Calculated properties

diyttrium triselenide (C2/m, #12) (-3% (001) biaxial strain) was studied in DFT-r2SCAN, where its total energy per atom referenced to zero strain equals 16.28 meV atom⁻¹ and its average of the two in-plane principal stresses (tension taken as positive) equals -3.139 GPa.
Within MACE-MPA-0 (machine-learned potential), Ca3Pd6Sn2Pb (C2/m) is found to have a volume of 21.4 Å3/atom.